Simulation summary

When HgKNO3Cl2 [P63/mmc] is calculated with SevenNet-l3i5 (machine-learned potential), the elastic tensor component C44 is 4.02 GPa, the Poisson's ratio (Hill) is 0.384, the longitudinal sound speed in the polycrystalline material is 2.286 km/s, the transverse elastic wave velocity in the polycrystal is 0.991 km/s and the Debye temperature from elastic constants is 120.2 K.
We ran HISS on L21 AlCu2Ti and found that its elastic tensor component C44 is 111.3 GPa, its Poisson's ratio (Hill) is 0.295, its longitudinal sound speed in the polycrystalline material is 6.195 km/s, its transverse elastic wave velocity in the polycrystal is 3.341 km/s and its Debye temperature from elastic constants is 467.4 K.
When TiCs2Cl2Br4 [I4/mmm] is calculated with SevenNet-0 (machine-learned potential), the elastic tensor component C44 is 3.56 GPa, the Poisson's ratio (Hill) is 0.363, the longitudinal sound speed in the polycrystalline material is 1.887 km/s, the transverse elastic wave velocity in the polycrystal is 0.874 km/s and the Debye temperature from elastic constants is 88.44 K.
We ran DFT (PBEsol) on intermetallic MgScRhPt [F-43m] and found that its elastic tensor component C44 is 75.56 GPa, its Poisson's ratio (Hill) is 0.373, its longitudinal sound speed in the polycrystalline material is 4.527 km/s, its transverse elastic wave velocity in the polycrystal is 2.037 km/s and its Debye temperature from elastic constants is 273.0 K.